r²SCAN+rVV10 run on a-HfO2 (6.7 OH/nm²), reaction [C4H9S]* + Hf(MeCp)2Me2 → Me* + [C4H9S]Hf(MeCp)2Me (Hf(MeCp)2Me2 = dimethylbis(methylcyclopentadienyl)hafnium) at a full inhibitor layer of butanethiol (bound by BuSH + OH* → C4H9S* + H2O; 3.3 per nm²), less one molecule per cell,, in-plane cell area 1.19 nm² (remark: one patch of a glass that a learned potential made) finished: shorter of the two reacting Hf-S distances at the TS = 2.90 Å, TS Hf···S distance, longer reacting contact = 3.02 Å, shorter of the two reacting C-Hf distances at the TS = 2.51 Å, TS C···Hf distance, longer reacting contact = 2.56 Å